| Crystal | System | Method | Remark | Ge–O distance for the scissile bond (attacked to departing atom) [Å] | Ge–N distance (attacked atom to the molecule's N) [Å] | Distance between the attacking molecule's nitrogen and the transferring hydrogen [Å] | Distance of the transferred hydrogen atom from the leaving oxygen atom [Å] |
|---|---|---|---|---|---|---|---|
| glassy GeO$_{2}$ | reaction Ge-O + NH3 → Ge-NH2 + H-O of one molecule with one Ge-O bond, at one 1.77 Å bond picked as typical, with the attacked Ge bonded to 4 O, and the leaving O to 2 Ge at an angle of 113° to the bond, with the molecule beside it, before it reacts | r2SCAN+rVV10 | a learned potential made the glass; other bonds change too | 1.77 | 4.27 | 1.02 | 5.40 |